Simulation summary

## Si2GeSn (P3m1, trigonal)
WC results
wavenumber of the lowest-lying optical phonon at the Brillouin zone centre (negative if imaginary): 58.93 cm⁻¹

## WMoRh6 (P-6m2, hexagonal)
MACE-MPA-0 (machine-learned potential) results
wavenumber of the lowest-lying optical phonon at the Brillouin zone centre (negative if imaginary): 103.6 cm⁻¹

## In2GaSbAs4 (I-4)
PET-OMAD-S (machine-learned potential) results
wavenumber of the lowest-lying optical phonon at the Brillouin zone centre (negative if imaginary): 33.22 cm⁻¹

## Sr2BiTaO6 (Pmm2)
GGA-PBEsol results
wavenumber of the lowest-lying optical phonon at the Brillouin zone centre (negative if imaginary): -78.10 cm⁻¹
average ε∞: 4.588
directionally averaged long-wavelength refractive index: 2.142

## TaAs (I41md, tetragonal), +3% (110) biaxial strain
PET-OMat-S (machine-learned potential) results
wavenumber of the lowest-lying optical phonon at the Brillouin zone centre (negative if imaginary): 113.5 cm⁻¹

## GeSi9 (R3m, rhombohedral)
PET-OMAD-S (machine-learned potential) results
wavenumber of the lowest-lying optical phonon at the Brillouin zone centre (negative if imaginary): 64.18 cm⁻¹

## Ni4AlSi (P-6m2, hexagonal)
SevenNet-l3i5 (machine-learned potential) results
wavenumber of the lowest-lying optical phonon at the Brillouin zone centre (negative if imaginary): 53.54 cm⁻¹

## MgSc2C2 (P-6m2), +1% biaxial strain in the (0001) plane
GGA-PBE results
wavenumber of the lowest-lying optical phonon at the Brillouin zone centre (negative if imaginary): 99.56 cm⁻¹

## wurtzite ZnO (P63mc, hexagonal)
PBE+D3(BJ) results
wavenumber of the lowest-lying optical phonon at the Brillouin zone centre (negative if imaginary): 78.88 cm⁻¹

## Zr2TiNbN4 (Pmmm, orthorhombic)
AM05 results
wavenumber of the lowest-lying optical phonon at the Brillouin zone centre (negative if imaginary): 119.8 cm⁻¹

## PbFCl (P4/nmm, tetragonal), at the lattice parameters of BaFCl
GGA-PBE results
wavenumber of the lowest-lying optical phonon at the Brillouin zone centre (negative if imaginary): -53.64 cm⁻¹

## In6P2As3Sb (P3m1)
PET-OMAD-S (machine-learned potential) results
wavenumber of the lowest-lying optical phonon at the Brillouin zone centre (negative if imaginary): 35.43 cm⁻¹

## AuCu3-type ScIn3 (Pm-3m), -3.6% uniaxial strain along [111]
GGA-PBEsol results
wavenumber of the lowest-lying optical phonon at the Brillouin zone centre (negative if imaginary): 89.67 cm⁻¹

## Al2Ta3C5 (C2/m)
PET-MAD-S 1.6 (machine-learned potential) results
wavenumber of the lowest-lying optical phonon at the Brillouin zone centre (negative if imaginary): 141.0 cm⁻¹

## TiW (Pm-3m, cubic), under uniaxial strain of -1.2% in the [111] direction
GGA-PBEsol results
wavenumber of the lowest-lying optical phonon at the Brillouin zone centre (negative if imaginary): 252.8 cm⁻¹

## hexagonal-diamond Ge (P63/mmc, hexagonal), under uniaxial strain of +3% in the [11-20] direction
GGA-PBE results
wavenumber of the lowest-lying optical phonon at the Brillouin zone centre (negative if imaginary): 52.23 cm⁻¹

## HfTa2W4N7 (C2/m, monoclinic)
SevenNet-0 (machine-learned potential) results
wavenumber of the lowest-lying optical phonon at the Brillouin zone centre (negative if imaginary): -143.7 cm⁻¹

## NaBiF6 (Fm-3m), on the lattice of NaSbF6
GGA-PBEsol results
wavenumber of the lowest-lying optical phonon at the Brillouin zone centre (negative if imaginary): -63.38 cm⁻¹
average ε∞: 1.959
directionally averaged long-wavelength refractive index: 1.400
optical birefringence (extraordinary minus ordinary): 0.000

## AgCuCl2 (P3m1), +3.6% biaxial strain in the (0001) plane
GGA-PBE results
wavenumber of the lowest-lying optical phonon at the Brillouin zone centre (negative if imaginary): 17.69 cm⁻¹

## Janus SnSSe (P3m1, trigonal)
PBE+D3(BJ) results
wavenumber of the lowest-lying optical phonon at the Brillouin zone centre (negative if imaginary): 143.0 cm⁻¹

## In2GaPAs2 (P3m1)
GGA-PBE results
wavenumber of the lowest-lying optical phonon at the Brillouin zone centre (negative if imaginary): 41.72 cm⁻¹

## Re3MoO12 (P4/mmm, tetragonal)
PET-OMAD-S (machine-learned potential) results
wavenumber of the lowest-lying optical phonon at the Brillouin zone centre (negative if imaginary): 37.62 cm⁻¹

## CrSi2 (P6422), -1.5% biaxial strain in the (0001) plane
GGA-PBE results
wavenumber of the lowest-lying optical phonon at the Brillouin zone centre (negative if imaginary): 204.6 cm⁻¹

## InGaPAs (R3m), +1% biaxial strain in the (0001) plane
GGA-PBE results
wavenumber of the lowest-lying optical phonon at the Brillouin zone centre (negative if imaginary): 56.08 cm⁻¹